Computed values

We ran MACE-MPA-0 (machine-learned potential) on tetragonal Zn₃Pd₂Sc [No. 99] and found that its modulus of rigidity (Hill average) is 24.22 GPa, its E_VRH is 66.40 GPa, its C11 is 94.64 GPa, its C12 is 88.20 GPa, its C13 is 68.10 GPa and its C33 is 132.7 GPa.
When hexagonal Cu₆PtCo₅ [No. 189] is calculated with MACE-MPA-0 (machine-learned potential), the modulus of rigidity (Hill average) is 70.84 GPa, the E_VRH is 187.4 GPa, the highest Γ-point phonon frequency of the simulation cell is 242.9 cm⁻¹, the energy relative to the composition-weighted average of CoCu and PtCu in their P63/mmc forms is -0.841 meV/atom, the Poisson's ratio (Voigt–Reuss–Hill average) is 0.323 and the longitudinal sound velocity v_l (polycrystalline) is 5.178 km/s.
We ran MACE-MPA-0 (machine-learned potential) on CaBeAsH [P3m1] and found that its modulus of rigidity (Hill average) is 49.10 GPa, its E_VRH is 118.5 GPa, its C11 is 168.4 GPa, its C12 is 48.35 GPa, its C13 is 28.48 GPa and its C33 is 92.21 GPa.
We ran DFT (PBEsol) on monoclinic Zn₃CdTeSe₃ [No. 6] and found that its modulus of rigidity (Hill average) is 23.36 GPa, its E_VRH is 61.65 GPa, its highest Γ-point phonon frequency of the simulation cell is 215.8 cm⁻¹, its energy relative to the composition-weighted average of CdZn₃Se₄ and CdZn₃Te₄ in their Pmm2 forms is 14.21 meV/atom, its Poisson's ratio (Voigt–Reuss–Hill average) is 0.320 and its longitudinal sound velocity v_l (polycrystalline) is 3.973 km/s.
We ran DFT (PBEsol) on monoclinic TiHgCu₂SSe₃ [No. 8] and found that its modulus of rigidity (Hill average) is 14.71 GPa, its E_VRH is 41.31 GPa, its Poisson's ratio (Voigt–Reuss–Hill average) is 0.404, its longitudinal sound velocity v_l (polycrystalline) is 3.870 km/s and its S-wave velocity of the polycrystalline material is 1.552 km/s.
We ran MACE-MPA-0 (machine-learned potential) on triclinic CdLi₂GeSe₂S₂ [No. 1] and found that its modulus of rigidity (Hill average) is 14.84 GPa, its E_VRH is 38.47 GPa, its Poisson's ratio (Voigt–Reuss–Hill average) is 0.296, its longitudinal sound velocity v_l (polycrystalline) is 3.745 km/s, its S-wave velocity of the polycrystalline material is 2.017 km/s and its θ_D^el is 232.6 K.
We ran DFT (PBEsol) on monoclinic InAl₃P₂Sb₂ [No. 8] and found that its modulus of rigidity (Hill average) is 32.68 GPa, its E_VRH is 83.70 GPa, its highest Γ-point phonon frequency of the simulation cell is 405.5 cm⁻¹, its energy relative to the composition-weighted average of Al₂PSb and In₂PSb in their Cm forms is 14.31 meV/atom, its Poisson's ratio (Voigt–Reuss–Hill average) is 0.281 and its Vickers hardness predicted by an empirical model is 4.935 GPa.
When orthorhombic Mo₅Ta₃ [No. 65] is calculated with EAM (force field), the modulus of rigidity (Hill average) is 97.83 GPa, the E_VRH is 257.8 GPa, the Poisson's ratio (Voigt–Reuss–Hill average) is 0.318, the longitudinal sound velocity v_l (polycrystalline) is 5.321 km/s, the S-wave velocity of the polycrystalline material is 2.750 km/s and the θ_D^el is 360.7 K.